Within LDA, a (101) film of Rh5 Zn1 (about 10 Å thick ({331} on the underlying cubic axes), with Co for the outermost Rh) is found to have a density of states within about 0.2 eV of the Fermi level of 1.445 states/eV per atom, a spin polarisation near the Fermi level of -14.41 % and a largest spin moment on one atom of 1.848 μB.
A neutral Si-on-C antisite (next to 4 Si) in TiSi4C5 (I-4) (40-atom cell) was studied in r²SCAN+D3(BJ), where its calculated widest gap near the Fermi level equals 1.360 eV and its calculated gap between filled and empty levels equals 1.360 eV.
P incorporated on the O sublattice (P_O) (2-fold site) in Bi1 Hf2 Na1 O6 (R3) (1 in 18) was studied in HSE (remark: doubtful), where its substitution energy equals 6.23 eV.
Within r²SCAN+D3(BJ), P incorporated on the Se sublattice (P_Se) in I3 Nb1 Se1 (C2/c) (1 in 8) is found to have a net spin moment of the cell of 1 μB and a largest spin moment on one atom of 0.343 μB.
Ru17 Zr1 (C2/m) (close pair) was studied in r²SCAN, where its density of states within about 0.4 eV of the Fermi level equals 0.848 states/eV per atom.
Within DD-r²SCANH, LaCuO3 (Ama2) is found to have a calculated widest gap near the Fermi level of 2.615 eV and a calculated gap between filled and empty levels of 2.615 eV.
The (100) surface of LaGe (Cmcm) (11.3 Å film) was studied in GGA-PBEsol, where its surface energy equals 1.36 J/m2.
Te incorporated on the I sublattice (Te_I) in Al1 I1 Se1 (C2/m) (1 in 12) was studied in r²SCAN+D3(BJ), where its lattice constant a equals 15.00 Å, its lattice constant b equals 3.887 Å, its lattice constant c equals 7.151 Å, its mean distance from the doped site to its nearest neighbour equals 2.520 Å and its change in volume per atom equals -0.185 %.
Within AM05, the Bi1 Cs1 Ga1 H1 (11-20) surface (P3m1) (9.1 Å film) is found to have an electron affinity of 2.20 eV.
the Ca1 Mg1 P4 Si2 (100) surface (I-4) (9.5 Å film) was studied in HSE (remark: doubtful: it includes the strain energy of another functional's geometry), where its surface energy equals 0.85 J/m2.
Within r²SCAN, Cl incorporated on the B sublattice (Cl_B) in B2 Fe5 Hf1 (Immm) (25% Cl) is found to have a lattice constant a of 3.271 Å, a lattice constant b of 6.759 Å, a lattice constant c of 8.547 Å, a mean distance from the doped site to its 7 nearest neighbours of 2.402 Å and a change in volume per atom of 6.960 %.
Al substituting for Hg (site 1 of 3) in CrHg5O6 (C2/c) (1 in 10) was studied in HSE, where its calculated widest gap near the Fermi level equals 1.881 eV and its calculated gap between filled and empty levels equals 0.000 eV.